Calculated properties

| formula | space group | system | method | remark | result |
|---|---|---|---|---|---|
| HfAgZn2 | Fm-3m | - | r2SCAN meta-GGA | - | cell volume per atom 16.3 Å³ per atom |
| Sc6As2PSe3 | C2/m | - | DFT-LDA | - | calculated energy band gap 0.00 eV |
| Pb4GeS3Se2 | I4mm | on the lattice of Pb4SnS3Se2 | HSE06 hybrid DFT | - | calculated energy band gap 1.03 eV |
| TiAg2 | P4/nmm | - | DFT (PBEsol) | doubtful | electronic density of states near the Fermi level (within about 0.2 eV) 0.491 states/eV per atom |
| Mo2SSeTe2 | P3m1 | - | r2SCAN+D3(BJ) | - | lowest Γ-point phonon frequency excluding acoustic modes (imaginary reported as negative) 26.97 cm-1 |
| ZrAuCuAl | F-43m | on the lattice of ZrNiCuAl | rSCAN | - | electronic density of states near the Fermi level (within about 0.2 eV) 0.309 states/eV per atom |
| CdZnIn4O8 | R3m | -0.8% biaxial strain in the (0001) plane | r2SCAN+rVV10 | - | ΔE vs. the undeformed cell 1.384 meV per atom; mean in-plane normal stress in the tension-positive convention -2.118 GPa |
| GaAlPN | P-4m2 | - | r2SCAN meta-GGA | - | E_f -0.62 eV/atom |
| Y2RuZn2 | I4/mmm | on the lattice of Sc2RuZn2 | DFT (PBEsol) | - | electronic density of states near the Fermi level (within about 0.2 eV) 0.422 states/eV per atom; intraband plasma frequency ωp (isotropic average) 4.349 eV; Drude ħω_p (ab-plane component) 3.620 eV; ħω_p,c 5.526 eV; orientation-averaged ρλ product 15.14 10⁻¹⁶ Ω m²; in-plane ρ0 × λ (⊥ c) 20.76 10⁻¹⁶ Ω m² |
| Cd3Pd3Zn2 | Immm | - | HISS | - | cell volume per atom 16.4 Å³ per atom |
| ZnCd2S3 | Cmc2_1 | - | HSEsol | - | calculated direct gap Eg,dir 2.374 eV |
| BeZn3S2Se2 | Pm | - | HSE06 hybrid DFT | - | lowest Γ-point phonon frequency excluding acoustic modes (imaginary reported as negative) 58.50 cm-1 |